DFT results

Q: What does DFT-PBE give for InLi2Mg (space group Fm-3m, #225)?
A: The density of states within about 0.2 eV of the Fermi level is 0.312 states/eV per atom and the mean Fermi velocity is 9.965 10⁵ m/s.

Task: estimate the DFT-PBE result for Al5Co3Ni2 (space group P-6m2, #187) (keeping the Ru2Co3Al5 lattice).
Answer: density of states within about 0.2 eV of the Fermi level 0.913 states/eV per atom, spin polarisation near the Fermi level -57.54 % and largest spin moment on one atom 1.821 μB

Q: What does DFT (LDA) give for AlNbAs2Br2 (space group P2/m)?
A: The density of states within about 0.2 eV of the Fermi level is 0.519 states/eV per atom.

Task: estimate the DFT-PBEsol result for FeRuBi2O6 (space group R3, #146) (uniaxial strain ∥ [0001]: -0.8%).
Answer: density of states within about 0.2 eV of the Fermi level 0.693 states/eV per atom, spin polarisation near the Fermi level 13.38 % and largest spin moment on one atom 3.592 μB

Task: estimate the rSCAN result for Sr2PdWO6 (space group Fm-3m).
Answer: density of states within about 0.2 eV of the Fermi level 0.299 states/eV per atom

Q: What does DFT-PBE give for Co6WTa (space group P4/mmm, #123) (biaxial ε∥ = -3.6%, (001) plane)?
A: The density of states within about 0.2 eV of the Fermi level is 0.995 states/eV per atom.

Task: estimate the DFT-PBEsol result for PbSi3 (space group Fmm2) (remark: doubtful).
Answer: density of states within about 0.2 eV of the Fermi level 0.074 states/eV per atom

Task: estimate the DFT-PBE result for ZnGeSn2N4 (space group I-4, #82) (biaxial ε∥ = -2.4%, (001) plane).
Answer: density of states within about 0.2 eV of the Fermi level 0.215 states/eV per atom